Q: What does GGA-PBEsol give for CuPt-ordered GaAlAs2 in R3m?
A: The mh* (harmonic average over directions) is 0.177 m₀.

Q: What does r²SCAN give for GaLuO3 in R32, no. 155?
A: The mh* (harmonic average over directions) is 1.976 m₀.

Q: What does GGA-PBEsol give for kalsilite (KAlSiO4) in P6_3, no. 173 (-3% biaxial strain in the (11-20) plane, other dimensions held) (remark: doubtful)?
A: The mh* (harmonic average over directions) is 2.020 m₀.

Task: estimate the RPBE result for ordered Ge0.5Si0.5O2 in P2_1/c, no. 14 (+1% uniaxial strain along [010]).
Answer: mh* (harmonic average over directions) 1.303 m₀

Task: estimate the GGA-PBEsol result for ScInO3 in R32, no. 155 (+3% biaxial strain in the (0001) plane).
Answer: mh* (harmonic average over directions) 2.353 m₀, E_strained − E_unstrained 21.37 meV atom⁻¹ and average in-plane stress (tensile positive) 9.440 GPa

Task: estimate the GGA-PBEsol result for InSc3O6 in Cm, no. 8 (+3.6% biaxial strain in the (010) plane, other dimensions held).
Answer: mh* (harmonic average over directions) 3.284 m₀, E_strained − E_unstrained 32.52 meV atom⁻¹ and average in-plane stress (tensile positive) 10.97 GPa

Q: What does GGA-PBE give for ZrGe2O6 in C222 (remark: doubtful)?
A: The mh* (harmonic average over directions) is 2.857 m₀.

Task: estimate the vdW-DF-C09 result for RbNbO3 in Pm-3m, no. 221 (remark: doubtful).
Answer: mh* (harmonic average over directions) 1.401 m₀

Q: What does GGA-PBEsol give for bismutocolumbite (BiNbO4)?
A: The mh* (harmonic average over directions) is 2.246 m₀.

Q: What does GGA-PBEsol give for GaPO4 in I-4, no. 82 (+2.4% uniaxial strain along [110]) (remark: doubtful)?
A: The mh* (harmonic average over directions) is 4.756 m₀.

Task: estimate the rev-vdW-DF2 result for α-MoO3 in Pnma, no. 62.
Answer: mh* (harmonic average over directions) 1.666 m₀

Task: estimate the r²SCAN+D4 result for CsKS in F-43m, no. 216 (remark: doubtful).
Answer: mh* (harmonic average over directions) 2.422 m₀

Q: What does LDA give for ordered In0.25Ga0.25Al0.5P in R3m, no. 160 (-1.5% uniaxial strain along [0001])?
A: The mh* (harmonic average over directions) is 0.345 m₀.

Q: What does optB88-vdW give for B2NP in Amm2 (at 2 GPa) (remark: doubtful)?
A: The mh* (harmonic average over directions) is 0.498 m₀.

Q: What does GGA-PBE give for Al4P2AsSb in Pm?
A: The mh* (harmonic average over directions) is 0.249 m₀, the modulus of rigidity (Hill average) is 39.30 GPa, the E_Hill is 98.73 GPa, the Poisson's ratio from the Hill-averaged bulk and shear moduli is 0.256 and the Vickers hardness (empirical model) is 5.934 GPa.

Q: What does r²SCAN give for Sn4TiS2Se8 in P3m1, no. 156?
A: The mh* (harmonic average over directions) is 0.921 m₀.

Task: estimate the GGA-PBEsol result for TaNbO5 in Pm, no. 6 (+2% uniaxial strain along [001], other dimensions held).
Answer: mh* (harmonic average over directions) 1.949 m₀

Task: estimate the GGA-PBE result for Ba2SrHf3O9 in P4/mmm, no. 123 (remark: doubtful).
Answer: mh* (harmonic average over directions) 1.261 m₀

Q: What does mBJ give for PbSe2O5 in P2_1/c, no. 14?
A: The mh* (harmonic average over directions) is 1.601 m₀.

Task: estimate the TPSS result for a 2D sheet of ordered In0.75Ga0.25Te (+4.5% biaxial strain in its plane) (remark: doubtful).
Answer: mh* (harmonic average over directions) 1.086 m₀

Task: estimate the GGA-PBEsol result for ordered Ga0.375Al0.625As in P3m1, no. 156.
Answer: mh* (harmonic average over directions) 0.194 m₀

Q: What does GGA-PBEsol give for GeSi2N4 in P2_1/m, no. 11 (-1.5% biaxial strain in the (001) plane) (remark: doubtful)?
A: The mh* (harmonic average over directions) is 1.320 m₀ and the E_strained − E_unstrained is 6.781 meV atom⁻¹.

Task: estimate the TPSS result for Tl4Cl7 in R-3m, no. 166 (at 4 GPa).
Answer: mh* (harmonic average over directions) 1.540 m₀

Q: What does GGA-PBEsol give for YSc2GaN4 in C2/m, no. 12?
A: The mh* (harmonic average over directions) is 0.428 m₀.

Q: What does rVV10 give for CdSnO2 in P4/nmm (at 1 GPa)?
A: The mh* (harmonic average over directions) is 0.848 m₀.

Task: estimate the LDA result for Ca3ZnO4 in Pm-3m, no. 221.
Answer: mh* (harmonic average over directions) 0.992 m₀, modulus of rigidity (Hill average) 85.34 GPa, E_Hill 211.4 GPa, relative energy E_rel (reference: Imm2 structure) -67.14 meV atom⁻¹ and Poisson's ratio from the Hill-averaged bulk and shear moduli 0.239

Q: What does PBE+D3(BJ) give for B2AlAsSb2 in P3m1, no. 156?
A: The mh* (harmonic average over directions) is 0.234 m₀.

Task: estimate the GGA-PBE result for ordered Ge0.25Si0.75O2 in C2/m, no. 12 (+2.25% biaxial strain in the (010) plane).
Answer: mh* (harmonic average over directions) 1.413 m₀

Q: What does GGA-PBEsol give for zinc-blende Si0.5Ge0.5 (+2% uniaxial strain along [111])?
A: The mh* (harmonic average over directions) is 0.140 m₀, the E_strained − E_unstrained is 4.217 meV atom⁻¹ and the uniaxial stress σ (positive in tension) is 3.144 GPa.

Q: What does LDA give for AlSi2TaO8 in I-4m2, no. 119?
A: The mh* (harmonic average over directions) is 1.862 m₀.

Q: What does r²SCAN give for pseudocubic CdIn2Se4 (remark: doubtful)?
A: The mh* (harmonic average over directions) is 0.418 m₀.

Q: What does GFN1-xTB (tight binding) give for TiSi4C5 in P3m1, no. 156?
A: The mh* (harmonic average over directions) is 1.238 m₀.